Computed values

Within DFT-PBEsol, neutral Liᵢ in scheelite LuO₄P (24-atom simulation cell, with respect to the elemental phases) is found to have a formation enthalpy of 2.8 eV.